crystal; symmetry; system; experimental value; method; remark; result
BiSeCl; Pnma; -; -; PBE+D3(BJ); -; volume per atom 27 A^3/atom
C2 Ge2 Si3 Ta1; #156; -; -; GFN1-xTB (tight binding); -; volume per atom 15 A^3/atom
Mo3 S7 Te1 W1; #156; (0001) plane strained biaxially by -1%; -; DFT-LDA; -; calculated band gap 0.4 eV
Ga3 N1 Se3; #189; 1.5 GPa; -; PBE+D3(BJ); -; "unit-cell parameter a 7.441 Å; c-axis lattice parameter 3.664 Å; crystal density 4.349 g/cc; average nearest-neighbor distance ⟨d_NN⟩ 2.051 Å; shortest Ga–neighbor distance in the first coordination shell 1.844 Å; distance from gallium to the furthest atom in its first coordination sphere 1.844 Å"
Ni2 Th1; #227; -; -; DFT (PBEsol); -; "Poisson's ratio (Voigt–Reuss–Hill average) 0.354; polycrystalline longitudinal elastic wave velocity v_l 4.145 km/s; polycrystalline transverse sound velocity 1.969 km/s; Debye temperature from elastic wave velocities 263.7 K"
H2 Ni1 O5 S1; #15; uniaxial [001] strain of +2%, laterally clamped; -; DFT (PBE); -; "average nearest-neighbor distance ⟨d_NN⟩ 1.394 Å; shortest S–neighbor distance in the first coordination shell 1.480 Å; distance from sulfur to the furthest atom in its first coordination sphere 1.509 Å"
Al3 Nb1 O7; #65; -; -; DFT (PBE); -; volume per atom 11 A^3/atom
Se4 V1 W1; -; atomically thin sheet, ε_biax = +1% in plane; -; vdW-DF-cx; -; magnetization M 0.1 Bohr magnetons per atom
Sn1 Ti2; #194; -; a = 4.65 Å (hP6); DFT (PBEsol); -; "unit-cell parameter a 4.691 Å; c-axis lattice parameter 5.566 Å; crystal density 6.713 g/cc; average nearest-neighbor distance ⟨d_NN⟩ 2.733 Å; shortest Ti–neighbor distance in the first coordination shell 2.709 Å; distance from titanium to the furthest atom in its first coordination sphere 3.045 Å"
AgCu5Sb2; Amm2; -1% biaxial strain in the (001) plane; -; PET-OMat-S (machine-learned potential); -; "E_strained − E_unstrained 0.717 meV per atom; average in-plane normal stress (+ tensile, − compressive) -0.796 GPa"
Pt1 S2 Se2 Zr1; -; atomically thin sheet; -; DFT (PBEsol); without LO-TO splitting; highest Γ-point phonon frequency 378 1/cm
As2 B3 Ga1 N2; #156; -; -; GFN1-xTB (tight binding); -; volume per atom 12 A^3/atom
Co4 Fe1 Mn1 Ni2; #156; (0001) plane strained biaxially by +2%; -; MEAM (force field); -; "E_strained − E_unstrained 9.066 meV per atom; average in-plane normal stress (+ tensile, − compressive) 6.158 GPa"
Cd8 S5 Se3; #6; -0.5% uniaxial deformation along [001]; -; PET-MAD-S 1.6 (machine-learned potential); -; volume per atom 27 A^3/atom
Ge1 Te1; #62; -; Ge1 Te1 (R3m): density = 6.14 g/cm³; rVV10; -; "crystal density 5.705 g/cc; average nearest-neighbor distance ⟨d_NN⟩ 2.893 Å; unit-cell parameter a 12.32 Å; b lattice parameter 4.282 Å; c-axis lattice parameter 4.421 Å; min. NN distance for Ge 2.893 Å"
Cd1 S1 Se3 Zn3; #160; -; -; Stillinger-Weber (force field); without LO-TO splitting; highest Γ-point phonon frequency 417 1/cm
Mo1 S2 Te2 W1; #187; 6 GPa; -; PBE+D3(BJ); -; volume per atom 19 A^3/atom
Ge1 Mg2 O6 Sn1; #146; -; -; SevenNet-0 (machine-learned potential); -; volume per atom 11 A^3/atom
cubic CsSnBr₃; #221; -; -; GLLB-SC; -; average electron effective mass 0.15 m0
Pd1 Pt1 Se4; #14; -; -; PBE0@PBE; -; calculated band gap 1.4 eV
Ba2FeNbO6; P4/mmm; -1.5% biaxial strain in the (001) plane; -; DFT (PBE); -; (001) out-of-plane strain 1.797 %
Hf1 O4 Zr1; #7; -1.5% (001) biaxial strain, out-of-plane dimension fixed; -; rVV10; -; "E_strained − E_unstrained 9.163 meV per atom; average in-plane normal stress (+ tensile, − compressive) -8.112 GPa"
TiCu; P-6m2; -2.4% biaxial strain in the (0001) plane; -; DFT-LDA; doubtful; "E_strained − E_unstrained 12.09 meV per atom; average in-plane normal stress (+ tensile, − compressive) -6.693 GPa"
Al3 As3 B1 Sb1; #46; -; -; PBE+D3(BJ); without LO-TO splitting; highest Γ-point phonon frequency 529 1/cm
Cd1 Gd2 P2; #36; -; -; PBE+U; -; volume per atom 23 A^3/atom
bcc Fe; -; -; ordered moment = 2.2 μB (bcc, for Fe, 0 K, neutron diffraction); DFT (PBE); -; "density of states within about 0.2 eV of the Fermi energy 0.925 states/eV per atom; average band velocity magnitude at E_F 4.212 10⁵ m/s; spin polarization near the Fermi level 45.84 %; largest single-site spin moment (m_max) 2.132 Bohr magnetons"
Sn4C9Si3; P3m1; -; -; DFT (PBE); doubtful: it includes the strain energy of another functional's geometry; ΔH_f 0.9 eV per atom
Al2 N1 P1; #160; -; -; DFT (PBE); doubtful: it includes the strain energy of another functional's geometry; ΔH_f -0.6 eV per atom
Cd2 S1 Se1; #186; keeping the Hg₂SSe lattice; -; DFT (PBEsol); without LO-TO splitting; highest Γ-point phonon frequency 274 1/cm
HgZnS2; P63mc; -; -; r²SCAN+D3(BJ); -; "Hill shear modulus 22.28 GPa; VRH-averaged elastic modulus E 60.29 GPa; C11 92.33 GPa; C12 51.80 GPa; C13 50.76 GPa"
MnPtNi2; Pmmm; -; -; PET-OMat-S (machine-learned potential); -; volume per atom 13 A^3/atom
Au2AgSn; Amm2; -; -; DFT (PBEsol); -; volume per atom 18 A^3/atom